Calculations on CuMnWO₆ in P-42₁m with r2SCAN yield a magnetic moment of 0.00 μB per atom.